harmonic transition-state theory on RPBE//rev-vdW-DF2 predicts that *PH₂ → *PH + *H over Rh(111) (remark: the saddle is mainly another motion than the bond's breaking) has a decadic logarithm of the forward rate coefficient in s⁻¹ at 200 °C of 11.7, a decadic logarithm of the forward rate coefficient in s⁻¹ at 300 °C of 11.9, a decadic logarithm of the forward rate coefficient in s⁻¹ at 400 °C of 12.0 and a log10 of the reverse rate constant in s⁻¹ at 300 °C, per site at unit coverages of 6.7.

harmonic transition-state theory on optB88-vdW//rev-vdW-DF2 predicts that the reaction Ti(C6H6)* → Ti* + C6H6* on Al-terminated γ-TiAl(110) (remark: the same calculation in rev-vdW-DF2 missed its lab check on barriers) has a decadic logarithm of the forward rate coefficient in s⁻¹ at 200 °C of -10.2, a decadic logarithm of the forward rate coefficient in s⁻¹ at 300 °C of -6.0, a decadic logarithm of the forward rate coefficient in s⁻¹ at 400 °C of -3.0 and a log10 of the reverse rate constant in s⁻¹ at 300 °C, per site at unit coverages of 8.9.

harmonic transition-state theory on r2SCAN+rVV10//rev-vdW-DF2 predicts that the dissociation of adsorbed SiHCl₂ into adsorbed SiHCl and Cl on the Co/Si-terminated CoSi₂(110) surface (remark: the same calculation in rev-vdW-DF2 missed its lab check on barriers) has a decadic logarithm of the forward rate coefficient in s⁻¹ at 200 °C of 9.1, a decadic logarithm of the forward rate coefficient in s⁻¹ at 300 °C of 9.8, a decadic logarithm of the forward rate coefficient in s⁻¹ at 400 °C of 10.3 and a log10 of the reverse rate constant in s⁻¹ at 300 °C, per site at unit coverages of 9.1.

harmonic transition-state theory on optB88-vdW//rev-vdW-DF2 gives ligand dissociation IrO(acac)* → acac* + IrO* on the (211) facet of Ir (acac: acetylacetonate) (remark: the same calculation in rev-vdW-DF2 missed its lab check on barriers; the barrier may be too low, as DFT didn't follow the whole path) a decadic logarithm of the forward rate coefficient in s⁻¹ at 200 °C of 7.1, a decadic logarithm of the forward rate coefficient in s⁻¹ at 300 °C of 8.1, a decadic logarithm of the forward rate coefficient in s⁻¹ at 400 °C of 8.7 and a log10 of the reverse rate constant in s⁻¹ at 300 °C, per site at unit coverages of 2.2.

harmonic transition-state theory on r2SCAN+rVV10//rev-vdW-DF2 gives the reaction SiF3CH3* → CH3* + SiF3* on Si-terminated C54-TiSi2(111) (remark: the same calculation in rev-vdW-DF2 missed its lab check on barriers) a decadic logarithm of the forward rate coefficient in s⁻¹ at 200 °C of -5.6, a decadic logarithm of the forward rate coefficient in s⁻¹ at 300 °C of -2.6, a decadic logarithm of the forward rate coefficient in s⁻¹ at 400 °C of -0.5, a log10 of the reverse rate constant in s⁻¹ at 300 °C, per site at unit coverages of -1.4 and a reactive sticking coefficient at 300 °C (log10) of -15.8.

harmonic transition-state theory on rev-vdW-DF2 predicts that the reaction MoO2Cl2* + SiCl3* → MoO2Cl* + SiCl4* on Si-terminated hexagonal MoSi2(10-11) (remark: this method missed its lab check on barriers; the surface itself rearranges; close to its periodic image, so may depend on the cell's size; only an estimate, as no saddle converged; further bonds break past the saddle) has a log10 of the forward reaction rate per site in s⁻¹ at unit coverages and 200 °C of 3.9, a log10 of the forward reaction rate per site in s⁻¹ at unit coverages and 300 °C of 5.5, a log10 of the forward reaction rate per site in s⁻¹ at unit coverages and 400 °C of 6.5 and a log10 of the reverse rate constant in s⁻¹ at 300 °C, per site at unit coverages of 7.7.

harmonic transition-state theory on RPBE//rev-vdW-DF2 predicts that the reaction CFO* → CO* + F* on W(110) has a decadic logarithm of the forward rate coefficient in s⁻¹ at 200 °C of 9.9, a decadic logarithm of the forward rate coefficient in s⁻¹ at 300 °C of 10.4, a decadic logarithm of the forward rate coefficient in s⁻¹ at 400 °C of 10.8 and a log10 of the reverse rate constant in s⁻¹ at 300 °C, per site at unit coverages of -1.3.

harmonic transition-state theory on r2SCAN+rVV10//rev-vdW-DF2 gives the reaction Al(CH3)Cl* → AlCl* + CH3* on Mo(110) (remark: the same calculation in rev-vdW-DF2 missed its lab check on barriers; a pose with a barely broken bond is lower) a decadic logarithm of the forward rate coefficient in s⁻¹ at 200 °C of 9.4, a decadic logarithm of the forward rate coefficient in s⁻¹ at 300 °C of 9.8 and a decadic logarithm of the forward rate coefficient in s⁻¹ at 400 °C of 10.1.